{"compound": "YNi9In2", "space_group": "P4/mbm", "method": "DFT-r2SCAN", "net spin moment [μB per atom]": 0.00}
{"compound": "Fe2Ni5Cu", "space_group": "P4/mmm", "method": "DFT-r2SCAN", "net spin moment [μB per atom]": 1.21}
{"compound": "Mn₃TiVZr", "space_group": "No. 186", "method": "DFT-PBEsol", "net spin moment [μB per atom]": 0.00}
{"compound": "Fe₅In₆NiO₁₈", "space_group": "No. 189", "method": "r2SCAN+U+rVV10", "remark": "the magnetic order is undecided", "net spin moment [μB per atom]": 0.20}
{"compound": "Al₂Ba₂N₄Sr", "space_group": "No. 15", "method": "DFT-r2SCAN", "net spin moment [μB per atom]": 0.00}
{"compound": "bismuth oxyfluoride (BiOF)", "space_group": "No. 146", "method": "DFT-r2SCAN", "net spin moment [μB per atom]": 0.00}
{"compound": "Li6Ba6BeB47", "space_group": "P4mm", "method": "DFT-r2SCAN", "net spin moment [μB per atom]": 0.00}
{"compound": "NiTiW₂", "space_group": "No. 129", "method": "DFT-r2SCAN", "net spin moment [μB per atom]": 0.00}
{"compound": "C₆PbSi₂Ti₉", "space_group": "No. 160", "method": "DFT-r2SCAN", "net spin moment [μB per atom]": 0.00}
{"compound": "Al₃C", "space_group": "No. 182", "method": "DFT-r2SCAN", "net spin moment [μB per atom]": 0.00}
{"compound": "D019 Ni₃Sn", "method": "DFT-r2SCAN", "net spin moment [μB per atom]": 0.00}
{"compound": "W2Re3C5", "space_group": "P-6m2", "method": "DFT-r2SCAN", "net spin moment [μB per atom]": 0.00}
{"compound": "Mn₃N₃Ti", "space_group": "No. 129", "method": "DFT-r2SCAN", "net spin moment [μB per atom]": 0.20}
{"compound": "O₅SiSn₂Zn", "space_group": "No. 107", "method": "r2SCAN+rVV10", "net spin moment [μB per atom]": 0.00}
{"compound": "CrGe₂V", "space_group": "No. 55", "method": "DFT-r2SCAN", "remark": "the magnetic order is undecided", "net spin moment [μB per atom]": 0.00}
{"compound": "N₃Zn₅", "space_group": "No. 162", "method": "DFT-r2SCAN", "net spin moment [μB per atom]": 0.00}